r2SCAN meta-GGA gives an O atom (bonded to 1 In and 2 Ga; 3.78 Å from the defect) at interstitial H (charge +1; as a hydroxyl; nearest metals Ga at 2.3 Å, Zn at 2.6 Å, Zn at 2.8 Å, Ga at 3.3 Å and In at 3.5 Å) in amorphous InGaZnO4 of low density (5.24 g/cm³) (remark: such values missed their lab check; a learned potential made the glass) an electric quadrupole coupling constant C_Q of the O-17 nucleus of 5.21 MHz and a ηQ of 0.63.
transition-state theory on r2SCAN+rVV10 predicts that the reaction O-H* + Ru(EtCp)2 → O-Ru(EtCp)* + EtCpH (Ru(EtCp)2 = bis(ethylcyclopentadienyl)ruthenium) at a full inhibitor layer of hexamethyldisilazane (bound by SiMe3(NHSiMe3) + H* → SiC3H9* + SiC3H11N; 0.7 per nm²) on methylated a-SiO2 slab modeling SiOCH, bearing 2.8 Si-CH3 groups and 1.4 OH groups per nm² (surface cell area 1.45 nm², p = 10 Pa) (remark: not checked against measurements; one patch of a glass that a learned potential made; the slab may have a lower form; with estimated vibrations) has a log10 of net reaction events per site per second at 150 °C, disregarding competing reactions of -25.5, a log10 of net reaction events per site per second at 250 °C, disregarding competing reactions of -19.8 and a log10 of net reaction events per site per second at 350 °C, disregarding competing reactions of -16.0.